DFT results

LAK on r2SCAN geometries run on amorphous InGaZnO4 quenched at 3 K/ps, O atom (of a hydroxyl; neighbours Zn at 1.97 Å (which has 4 O), Zn at 2.05 Å (4 O), In at 2.22 Å (5 O); H at 0.984 Å; 0.98 Å from the defect) at an O vacancy holding two H (charge +2; as one H on metal and a hydroxyl; the missing O was bonded to 3 Ga; nearest metals Ga at 1.6 Å, Ga at 2.1 Å, Ga at 2.7 Å, Ga at 2.9 Å and In at 3.4 Å) (remark: such values missed their lab check; a learned potential made the glass; includes a lasting rearrangement of the glass) finished: ¹⁷O quadrupole coupling constant (C_Q) = -5.22 MHz, electric field gradient asymmetry parameter = 0.19